{"formula": "1T-LiTiS2", "sg": "P-3m1", "experimental value": "a = 3.455, c = 6.195 Å", "xc": "DFT-PBEsol", "a [Å]": 3.383, "lattice parameter c [Å]": 6.156, "mass density [g/cc]": 3.236, "average nearest-neighbour interatomic distance [Å]": 2.465}
{"formula": "Cu5Pt", "sg": "No. 166", "xc": "DFT-PBE", "a [Å]": 4.050, "lattice parameter c [Å]": 19.60, "mass density [g/cc]": 9.179, "average nearest-neighbour interatomic distance [Å]": 2.424}